- Al2NP in C222, Se substituting for P, under +0.8% of biaxial strain in the (110) plane (on the ordered crystal's own axes), 1 in 8: DFT-PBE substitutional energy -0.45 eV